First-principles data

[r2SCAN+rVV10] wurtzite polymorph of AlN with P substituting for 8.33 of every 100 anions, σ = 0, Al48P4N44 supercell (remark: this method missed its lab check): k_t^2 = 6.5 %
[r2SCAN+rVV10//rev-vdW-DF2] cyclo[CH(CH2CH3)CH2CH2CH2CH2] adsorbed on Ru(10-15) (remark: the same calculation in rev-vdW-DF2 missed its lab check): ΔE_ads (negative for stable adsorption) = -1.38 eV, E_form using CH4 gas and H2 gas as references = 3.89 eV
[r2SCAN+rVV10] non-crystalline HfO2 with 6.7 surface OH groups per square nanometer, reaction O-H* + Ru(PhEt)(Et-chd) → O-Ru(Et-chd)(PhEt·H)* (Ru(PhEt)(Et-chd) = (1-ethyl-1,4-cyclohexadiene)(ethylbenzene)ruthenium), supercell area of 1.19 nm² (remark: this method missed its lab check on barriers; a lower path may exist; crowded by its periodic images; one patch of a glass that a learned potential made): activation energy from the adsorbed state = 1.96 eV, ΔE_TS (vs. separated reactants) = 0.56 eV
[RPBE at r2SCAN's lattice] silicon, Sb–N defect pair (Sb_Si–N_i), charge +2, Cs symmetry, local vibrational mode: the 2nd highest of 2: vibrational wavenumber in the harmonic approximation using a cell with 64 sites and a single k point = 839 cm-1